{"compound": "interfacial Si hopping in Si(110)/SiO2 (model A, entry 9, path Si(0)-Si(+1)-O, Si-Si = 2.43 Å, Si-O-Si = 135 deg)", "method": "r²SCAN (CP2K, relaxed, arrangements: 3)", "final-state energy relative to the initial state of the hop [eV]": -0.470}
{"compound": "B hopping along Si²⁺-O-Si³⁺ at a Si(001)/SiO2 interface, model B (across 19: Si-O-Si 148°) with charge +1", "method": "PET-MAD (a learned potential)", "E_mig [eV]": 2.07}
{"compound": "Σ5(310) grain boundary in Mo with O at interstitial site 1 (2-fold supercell)", "method": "r²SCAN", "E_seg per defect [eV]": -2.18, "specific grain-boundary energy [J/m2]": 0.73, "grain-boundary free volume [Å]": 0.346}
{"compound": "oxygen on the W(110)-supported Mo monolayer following 1.38 L O2 exposure at 300 K", "method": "BEEF-vdW (VASP, runs: 64)", "adsorption energy of the last-adsorbed oxygen atoms [eV]": -3.84, "⟨E_ads(O)⟩ [eV]": -4.00}
{"compound": "Σ5 (310) boundary in copper containing a substitutional sulfur impurity at the expanded site", "method": "r²SCAN (CP2K, on a learned potential's structure, mesh ang: 28, transmission mesh ang: 130)", "area-specific resistance [fΩ m²]": 0.902}
{"compound": "Σ11(332) grain boundary in Mo with substitutional O at the loose site and substitutional S at the tight site", "method": "r²SCAN", "E_seg per defect [eV]": -1.68, "grain-boundary free volume [Å]": 1.41, "area-specific resistance [fΩ m²]": 1.391}
{"compound": "oxygen on +3%-strained Ti_ML/Re(0001)", "method": "r²SCAN (our DFT code, free layers: 2, k points: 12, layers: 4)", "oxygen adsorption energy (θ = 1/4 ML) [eV]": -6.85, "work function change at 1/4 ML [eV]": 0.14}
{"compound": "O2 on Ir(111), bare", "method": "r²SCAN (our DFT code, free layers: 2, k points: 12, layers: 6)", "activation energy for O2 dissociation [eV]": 0.00, "dissociative adsorption energy of O2 [eV]": -3.57, "work function of the surface before the arrival of O2 [eV]": 5.56}